DFT results

BiAlO3 [Imma]; DFT-PBEsol; calculated Eg (direct): 1.735 eV